At the r2SCAN+rVV10 level, CaEu2I6 (space group P-31m) shows a volume magnetization μ$_{0M}$ of 0.42 T.